GAM predicts that a (100) slab of BiCa4Te2Br (No. 139) (9.4 Å thin film) has an E_vac − E_CBM of 2.64 eV.